DFT results

amorphous InGaZnO4, Zn atom (bonded to 4 O; 3.45 Å from the defect) at an O vacancy (charge +2; the missing O was bonded to 1 In, 1 Ga and 1 Zn; nearest metals Ga at 2.1 Å, Zn at 2.1 Å, In at 2.5 Å, Ga at 3.0 Å and Zn at 3.4 Å); LAK on r2SCAN geometries (remark: such values missed their lab check; a learned potential made the glass); ⁶⁷Zn quadrupole coupling C_Q (eQV_zz/h): -19.5 MHz